DFT results

When a two-dimensional structure of ordered W0.5Mo0.5Te2 (biaxially strained in plane by +0.8%) is calculated with DFT (LDA) (remark: without LO-TO splitting), the highest phonon wavenumber at q = 0 (without LO–TO splitting) is 290 1/cm. When monoclinic In2GaAl3N6 [Cm] ((001) plane strained biaxially by -1.5%) is calculated with DFT-PBEsol, the V/N is 11.9 A^3/atom. We ran PBE+D3(BJ) on InGa5Al2Se8 [P3m1] (+1.5% biaxial strain in the (0001) plane) and found that its m_h* (harmonic average over directions) is 0.220 m_e, its strain energy is 3.514 meV atom⁻¹ and its average in-plane stress (σ_xx + σ_yy)/2 (tensile > 0) is 1.499 GPa. When rhombohedral SrHfO2F2 [R3m] is calculated with DFT-PBEsol (remark: doubtful: it includes the strain energy of another functional's geometry), the formation energy is -3.60 eV atom⁻¹. When orthorhombic Al3B5N8 [Pmm2] (at a pressure of 8 GPa) is calculated with rev-vdW-DF2, the cell parameter a is 5.397 angstrom, the unit-cell parameter b is 5.763 angstrom, the lattice parameter c is 4.796 angstrom, the ρ_calc is 2.750 g/cm^3, the average nearest-neighbor distance ⟨d_NN⟩ is 1.501 angstrom and the shortest B–neighbor distance in the first coordination shell is 1.378 angstrom. We ran DFT-PBE on elpasolite Cs2AgSbCl6 (-2% strain applied along the [001] axis) and found that its theoretical lowest direct band-gap energy E_dir is 2.343 eV. We ran EAM (force field) on tetragonal WCo3PtNi3 [P-4m2] (+2% strain applied along the [110] axis) (remark: doubtful) and found that its V/N is 11.9 A^3/atom. We ran PBE+U on orthorhombic GeV2O4 [I2_12_12_1] and found that its net magnetic moment μ is 0.00 μB/atom. When L10 PdPt [P4/mmm] is calculated with PET-OMat-S (machine-learned potential), the formation energy is -0.05 eV atom⁻¹. When monoclinic NiWO4 [P2/c] (-1.5% strain applied along the [001] axis) is calculated with DFT-PBEsol, the electron effective mass m* is 0.96 m_e. We ran PET-OMAD-S (machine-learned potential) on orthorhombic TiTaRe2 [Pmmm] and found that its V/N is 15.3 A^3/atom. We ran DFT-PBEsol on a two-dimensional structure of ordered AlSe0.5S0.5 (lattice fixed to that of Ga2SeS) and found that its wavenumber of the lowest-lying optical phonon at the Brillouin zone centre (negative if imaginary) is 69.72 1/cm. When triclinic CuWO4 [P-1] (+0.5% strain applied along the [010] axis) is calculated with DFT-PBE (remark: doubtful), the net magnetic moment μ is 0.17 μB/atom. When TaNbC2 [P-6m2] (on the lattice of TaNbN2) is calculated with DFT-PBE, the average nearest-neighbor distance ⟨d_NN⟩ is 2.235 angstrom and the mean bond length between the C site and its 6 nearest neighbours is 2.237 angstrom. When monoclinic LuAg2MnO4 [C2/m] is calculated with DFT-PBE, the V/N is 14.1 A^3/atom. When rhombohedral ScAlO3 [R32] is calculated with DFT-r2SCAN, the bulk modulus B_0 is 219 GPa. When ScAlO3 (orthorhombic perovskite, Pnma) is measured, the bulk modulus is 232 GPa (298 K).